First-principles data

alpha-Hg2MoO4 (space group C2/c)
functional: r2SCAN+rVV10, averaged at 300 K
average effective mass of holes: 0.66 mₑ

BeIn2O4 (space group I4/mmm)
functional: a calculation of effective masses (r2SCAN on HSE06's structure, without spin-orbit coupling)
average effective mass of holes: 1.36 mₑ
electron effective mass for density of states calculations: 0.17 mₑ
lightest principal electron mass: 0.17 mₑ
effective electron mass m_n* in the direction of largest mass: 0.17 mₑ
vertical energy gap from the conduction band edge to the next band up: 3.89 eV
hole density-of-states effective mass: 3.50 mₑ

CsAu (space group Fm-3m)
functional: r2SCAN, averaged at 300 K
average effective mass of holes: 0.85 mₑ

BaSe2 (space group C2/c)
functional: r2SCAN+rVV10, averaged at 300 K
average effective mass of holes: 1.62 mₑ

MgZn2As2 (space group P-3m1)
functional: a calculation of effective masses (r2SCAN on HSE06's structure, without spin-orbit coupling)
average effective mass of holes: 0.80 mₑ
electron effective mass for density of states calculations: 0.69 mₑ
lightest principal electron mass: 0.18 mₑ
effective electron mass m_n* in the direction of largest mass: 0.20 mₑ
vertical energy gap from the conduction band edge to the next band up: 1.46 eV
hole density-of-states effective mass: 1.72 mₑ

Cs2BiInBr6 (space group I4/m)
functional: r2SCAN+rVV10, averaged at 300 K
average effective mass of holes: 0.13 mₑ

α-GeSe (space group Pnma)
functional: r2SCAN+D4, averaged at 300 K
average effective mass of holes: 0.12 mₑ

Li2HgO2 (space group I4/mmm)
functional: r2SCAN+rVV10, averaged at 300 K
average effective mass of holes: 1.66 mₑ

CaInTeI2 (space group P-3m1)
functional: r2SCAN+rVV10, averaged at 300 K
average effective mass of holes: 3.26 mₑ

Li3MgZn2Sb3 (space group Imm2)
functional: r2SCAN, averaged at 300 K
average effective mass of holes: 0.33 mₑ

NaZnP (space group Pnma)
functional: a calculation of effective masses (r2SCAN on HSE06's structure, without spin-orbit coupling)
average effective mass of holes: 0.80 mₑ
electron effective mass for density of states calculations: 1.10 mₑ
lightest principal electron mass: 0.24 mₑ
effective electron mass m_n* in the direction of largest mass: 1.17 mₑ
vertical energy gap from the conduction band edge to the next band up: 0.02 eV
hole density-of-states effective mass: 1.26 mₑ

CuI (space group P4/nmm)
functional: a calculation of effective masses (r2SCAN on HSE06+D3's structure, without spin-orbit coupling)
average effective mass of holes: 0.71 mₑ
electron effective mass for density of states calculations: 0.23 mₑ
lightest principal electron mass: 0.22 mₑ
effective electron mass m_n* in the direction of largest mass: 0.27 mₑ
vertical energy gap from the conduction band edge to the next band up: 1.07 eV
hole density-of-states effective mass: 1.52 mₑ
experiment: CuI (F-43m): electron mass 0.33 m_e; CuI (γ, F-43m): hole mass 1.4 m_e